DFT results

c-boron nitride, Si substituting for N, defect charge of -1 | HSE06 (partly with r²SCAN force constants) + T-matrix (remark: not checked against measurements; the defect's scattering is probably a little low; a charged defect's resonance can depend on the cell's size) | lowest phonon resonance frequency (sharp or broad resonance) in the scattering phase shifts: 13 THz
monoclinic hafnium oxide in P21/c, interstitial H, defect charge of +1 | PBEsol (partly with r²SCAN force constants) + T-matrix (remark: not checked against measurements; the defect's scattering is probably a little low; a charged defect's resonance can depend on the cell's size; the host's anharmonic force constants fit less well than usual) | lowest phonon resonance frequency (sharp or broad resonance) in the scattering phase shifts: 7.9 THz
cubic diamond (carbon), Nb at a substitutional site, defect charge +1, Nb relaxes away from the ideal site | HSE06 (partly with r²SCAN force constants) + T-matrix (remark: not checked against measurements; from a small supercell, whose images affect the defect strongly) | lowest phonon resonance frequency (sharp or broad resonance) in the scattering phase shifts: 7.2 THz
indium gallium zinc oxide (ZnInGaO4) in R3m, interstitial Mg, ordered model, q = +2 | PBEsol (partly with r²SCAN force constants) + T-matrix (remark: not checked against measurements; the defect's scattering is probably a little low; a charged defect's resonance can depend on the cell's size; the real, disordered material conducts heat much less well) | lowest phonon resonance frequency (sharp or broad resonance) in the scattering phase shifts: 2.5 THz
zinc-blende indium arsenide in F-43m, interstitial Cu, defect charge of +1 | r²SCAN + T-matrix (remark: not checked against measurements; the defect's scattering is probably a little low; a charged defect's resonance can depend on the cell's size; the host's gap nearly or wholly closes in this functional) | lowest phonon resonance frequency (sharp or broad resonance) in the scattering phase shifts: 1.3 THz
wurtzite aluminum nitride, N vacancy, defect charge of +3 | r²SCAN + T-matrix (remark: not checked against measurements; the defect's scattering is probably a little low; a charged defect's resonance can depend on the cell's size; a lower structure may have been missed; this charge state may not be the stable one) | lowest phonon resonance frequency (sharp or broad resonance) in the scattering phase shifts: 6.3 THz
MgO in Fm-3m, Ni on Mg's site, neutral, 2 unpaired electrons | r²SCAN + T-matrix (remark: not checked against measurements; leaves out scattering by the defect's spin or reorientation) | lowest phonon resonance frequency (sharp or broad resonance) in the scattering phase shifts: 6.6 THz
rutile SnO2 in P42/mnm, Al on Sn's site, neutral, 1 unpaired electron | HSE06 (partly with r²SCAN force constants) + T-matrix (remark: not checked against measurements; leaves out scattering by the defect's spin or reorientation) | lowest phonon resonance frequency (sharp or broad resonance) in the scattering phase shifts: 4.2 THz